Computed values

| Formula | System | Theory | Remark | Result |
|---|---|---|---|---|
| melt-quenched amorphous InGaZnO₄ (quench rate 3 K/ps) | O atom (bonded to 2 Ga and 1 Zn; 2.90 Å from the defect) at an O vacancy holding one H (charge -1; as H on metal; the missing O was bonded to 2 In and 1 Zn; nearest metals Zn at 1.4 Å, Ga at 1.5 Å, In at 2.4 Å, Zn at 2.9 Å and Zn at 3.5 Å) | HSE06 on r2SCAN geometries | such values missed their lab check; a learned potential made the glass; metals trap two of the electrons, and in HSE06 such forms are almost never as stable as charge +1 | quadrupole coupling C_Q of ¹⁷O 4.21 MHz |
| a-In–Ga–Zn–O with cation ratio In:Ga:Zn = 2:1:1 | O atom (bonded to 1 In, 1 Ga and 2 Zn; 3.53 Å from the defect) at interstitial H (charge -1; as a hydroxyl; nearest metals Zn at 2.5 Å, Zn at 2.6 Å, In at 2.6 Å, In at 2.8 Å and Ga at 2.8 Å) | r²SCAN | such values missed their lab check; a learned potential made the glass; metals trap two of the electrons, and in HSE06 such forms are almost never as stable as charge +1; includes a lasting rearrangement of the glass | quadrupole coupling C_Q of ¹⁷O 4.33 MHz; field-gradient asymmetry η 0.77 |
| a-In-Ga-O (cation ratio In:Ga = 3:1) | O atom (bonded to 3 In; 3.46 Å from the defect) at an O vacancy (charge +2; the missing O was bonded to 3 In; nearest metals In at 2.3 Å, In at 2.4 Å, In at 2.5 Å, In at 2.8 Å and Ga at 3.7 Å) | r²SCAN | such values missed their lab check; a learned potential made the glass | quadrupole coupling C_Q of ¹⁷O 4.79 MHz; field-gradient asymmetry η 0.28 |
| a-In–Ga–Zn–O with cation ratio In:Ga:Zn = 10:1:1 | O atom (bonded to 4 In at 2.07 to 2.31 Å), defect-free, melt-quenched sample 1 | HSE06 on r2SCAN geometries | such values missed their lab check; a learned potential made the glass | quadrupole coupling C_Q of ¹⁷O 2.50 MHz |